Task: estimate the r2SCAN meta-GGA result for Ti5Ru4 (P-3m1).
Answer: net spin moment 0.00 μ_B/atom

Q: What does r2SCAN+rVV10 give for PdRuTe4 (P2_1/c)?
A: The net spin moment is 0.00 μ_B/atom.

Q: What does r2SCAN meta-GGA give for SnGe2O6 (C2/c)?
A: The net spin moment is 0.00 μ_B/atom.

Task: estimate the r2SCAN meta-GGA result for AcBO3 (Pnma).
Answer: net spin moment 0.00 μ_B/atom

Task: estimate the r2SCAN+rVV10 result for Y4As2Te3 (P-3m1).
Answer: net spin moment 0.00 μ_B/atom

Q: What does r2SCAN+rVV10 give for Ga2SiTe (P-4m2)?
A: The net spin moment is 0.00 μ_B/atom.

Task: estimate the r2SCAN meta-GGA result for Y2Zr7N10 (P6_3/mmc).
Answer: net spin moment 0.00 μ_B/atom

Q: What does r2SCAN meta-GGA give for manganese mononitride (P4/mmm) (remark: the magnetic order is undecided)?
A: The net spin moment is 0.20 μ_B/atom.